compound  theory  theoretical functional's gap in the ZrBeSi-type form [eV]
half-Heusler ScPdSb  the relaxation of a second structure type (r²SCAN)  0.00